Simulation summary

compound	symmetry	case	method	result
zinc-blende CoO	-	gap: HSE06, wavelength: 589, thickness: 500	an independent-particle absorption spectrum (r²SCAN+U, shifted to HSE06's gap)	calculated energy of the absorption threshold above the fundamental gap 0.92 eV; spread in the absorption edge across light polarizations 0.63 eV; absorption coefficient at 589 nm 0.00 per μm; theoretical maximum solar cell efficiency for a film 500 nm thick 4.7 %
AuFeK<sub>2</sub>F<sub>6</sub>	Fm-3m, #225	gap: HSE06, wavelength: 589, thickness: 500	an independent-particle absorption spectrum (r²SCAN+U, shifted to HSE06's gap)	calculated energy of the absorption threshold above the fundamental gap 0.48 eV; spread in the absorption edge across light polarizations 0.00 eV; absorption coefficient at 589 nm 0.00 per μm; theoretical maximum solar cell efficiency for a film 500 nm thick 2.2 %; refractive index at a wavelength of 589 nm 1.72; birefringence Δn at 589 nm 0.010
ordered Ba0.5Sr0.5PSe3	P21	gap: HSE06, wavelength: 589, thickness: 500	an independent-particle absorption spectrum (r²SCAN+rVV10, shifted to HSE06's gap)	calculated energy of the absorption threshold above the fundamental gap 0.15 eV; spread in the absorption edge across light polarizations 0.15 eV; absorption coefficient at 589 nm 0.00 per μm; theoretical maximum solar cell efficiency for a film 500 nm thick 2.2 %; refractive index at a wavelength of 589 nm 2.59; birefringence Δn at 589 nm 0.120
double perovskite CuBiCs<sub>2</sub>Cl<sub>6</sub>	-	gap: HSE06, wavelength: 589, thickness: 500	an independent-particle absorption spectrum (r²SCAN+rVV10, shifted to HSE06's gap)	calculated energy of the absorption threshold above the fundamental gap 1.10 eV; spread in the absorption edge across light polarizations 0.00 eV; absorption coefficient at 589 nm 0.00 per μm; theoretical maximum solar cell efficiency for a film 500 nm thick 1.7 %; refractive index at a wavelength of 589 nm 2.28; birefringence Δn at 589 nm 0.000
RbLiLu2S4	R-3m	gap: HSE06, wavelength: 589, thickness: 500	an independent-particle absorption spectrum (r²SCAN+rVV10, shifted to HSE06's gap)	calculated energy of the absorption threshold above the fundamental gap 0.97 eV; spread in the absorption edge across light polarizations 0.00 eV; absorption coefficient at 589 nm 0.00 per μm; theoretical maximum solar cell efficiency for a film 500 nm thick 0.0 %; refractive index at a wavelength of 589 nm 2.35; birefringence Δn at 589 nm 0.102
Sn<sub>3</sub>Cs<sub>4</sub>I<sub>2</sub>Br<sub>10</sub>	C2/m, #12	gap: HSE06, wavelength: 1550, thickness: 500	an independent-particle absorption spectrum (r²SCAN+rVV10, shifted to HSE06's gap)	calculated energy of the absorption threshold above the fundamental gap 0.06 eV; refractive index at a wavelength of 1550 nm 3.65; birefringence Δn at 1550 nm 2.043
GaGe<sub>2</sub>Br<sub>7</sub>	P-1, #2	gap: HSE06, wavelength: 589, thickness: 500	an independent-particle absorption spectrum (r²SCAN+D4, shifted to HSE06's gap)	calculated energy of the absorption threshold above the fundamental gap 0.17 eV; spread in the absorption edge across light polarizations 0.07 eV; absorption coefficient at 589 nm 0.00 per μm; theoretical maximum solar cell efficiency for a film 500 nm thick 0.1 %; refractive index at a wavelength of 589 nm 2.17; birefringence Δn at 589 nm 0.076
Cs<sub>3</sub>Rb<sub>3</sub>Au<sub>2</sub>N<sub>12</sub>	C2/m, #12	gap: HSE06, wavelength: 589, thickness: 500	an independent-particle absorption spectrum (r²SCAN+rVV10, shifted to HSE06's gap)	calculated energy of the absorption threshold above the fundamental gap 1.26 eV; spread in the absorption edge across light polarizations 0.46 eV; absorption coefficient at 589 nm 0.00 per μm; theoretical maximum solar cell efficiency for a film 500 nm thick 5.8 %